First-principles data

Si0.5Ge0.5 on (110) Si with Zn substitution for either Ge or Si at the interface, 1.19×10¹⁴ cm⁻² by r2SCAN (remark: the alloy is an ordered stand-in) => energy relative to the main interface site (in place of Si, in the second atomic layer of Si0.5Ge0.5) 0.00 eV, energy relative to the main interface site (in place of Ge, in the second atomic layer of Si0.5Ge0.5) 0.04 eV, energy relative to the main interface site (in place of Ge, in the interior of Si0.5Ge0.5) -0.02 eV, energy relative to the main interface site (in place of Si, in the interior of Si0.5Ge0.5) -0.04 eV
Ag (111) contact to BiAlO3 (11-20) by r2SCAN+rVV10 with HSE06 band edges (remark: this method failed a lab check: a barrier's change between two metals on one substrate) => hole barrier 2.79 eV
V2AlC on AlAs(001) by r2SCAN => interface energy 1.24 J/m²
TiSi(001)/Si(111) interface with Se substituted for Si, 0.49×10¹⁴ cm⁻² by r2SCAN (remark: an idealized interface; this method failed its lab check) => shift of the electron barrier (doped less clean) -0.04 eV
Sr contact on AlSb (110) by r2SCAN => interface energy -1.79 J/m²
Ru (10-11)/ZnSnSb2 (101) interface by r2SCAN+rVV10 (remark: this method failed a lab check: work of separation) => work of separation 2.69 J/m²
Al in place of Si at the interface of Ti5Si3(10-11) on Si(001), 0.56×10¹⁴ per cm² by r2SCAN (remark: another sort of site lies lower; a nearly equal site gives another shift; the contact is strongly strained; the reference site may not be converged; an idealized interface; this method failed its lab check) => segregation energy (from the interior of Si) -1.17 eV, segregation energy (from the interior of Ti5Si3) -1.77 eV
Ti5Si3 (10-10)/TiPtSn (110) interface by r2SCAN+rVV10 => shortest distance across 2.60 Å, interface dipole -0.76 eV
MgBe2N2 (10-11)/CuSbS2 (001) heterostructure by r2SCAN+rVV10 with HSE06 band edges => valence offset (film less substrate) 0.49 eV, conduction offset (film less substrate) 4.28 eV
HfN (100) contact to CuInO2 (01-12) by r2SCAN+rVV10 with HSE06 band edges (remark: this method failed a lab check: a barrier's change between two metals on one substrate) => electron barrier -0.22 eV, hole barrier 1.91 eV
ScAs (100)/LaRhO3 (001) interface by r2SCAN+rVV10 (remark: this method failed a lab check: work of separation) => work of separation 1.57 J/m²
Ta2C contact on AlGaAs2 (001) by r2SCAN with HSE06 band edges (remark: this method failed its lab check) => electron barrier 0.75 eV, hole barrier 0.99 eV
interface between CuAu (101) and MgGa2O4 (001) by r2SCAN+rVV10 with HSE06 band edges => electron barrier 2.22 eV
HfSn contact on InAs (110) by r2SCAN with HSE06 band edges (remark: this method failed its lab check) => electron barrier -0.57 eV, hole barrier 0.82 eV
Ru contact on GaP (110) by r2SCAN => interface energy 1.06 J/m²
NdTe (100)/GaSb (110) interface by r2SCAN+rVV10 => shortest distance across 2.84 Å, interface dipole -1.60 eV
1L Sb2Te3 contacted by RhTe2 by r2SCAN+rVV10 with HSE06 band edges (remark: this method failed a lab check: a barrier's change between two contacts, against spectra) => electron barrier 0.255 eV, hole barrier 0.479 eV
MoAl5 contact on CdTe (001) by r2SCAN with HSE06 band edges (remark: this method failed its lab check) => electron barrier 0.12 eV, hole barrier 1.12 eV
amorphous B0.8Ti0.2O1.16N0.29 on GaN by r2SCAN with hybrid band edges (remark: a learned potential made the glass; this method failed a lab check: barrier for electrons) => electron barrier 2.255 eV
P-3m1 Ta2C(0001) on Fm-3m Rb2S(111) by r2SCAN+rVV10 (remark: this method failed a lab check: work of separation) => work of separation 0.35 J/m²
Fm-3m HfN(100) on Ia-3 Lu2O3(100) by r2SCAN+rVV10 => shortest distance across 2.02 Å, interface dipole 0.77 eV
interface between Pt (001) and quartz-type SiO2 (0001) by r2SCAN+rVV10 (remark: this method failed a lab check: a work of adhesion's change between two substrates) => work of separation 0.38 J/m², work of adhesion (at most twice the metal's surface energy) 0.38 J/m², contact angle 148 degrees
hexagonal NbN (10-10) contact to Cu3NbSe4 (100) by r2SCAN+rVV10 with HSE06 band edges (remark: this method failed a lab check: a barrier's change between two metals on one substrate) => electron barrier 1.71 eV, hole barrier 0.44 eV
HfSiO4 (100)/CaF2 (111) interface by r2SCAN+rVV10 => work of separation 1.04 J/m², shortest distance across 2.05 Å, interface dipole 0.81 eV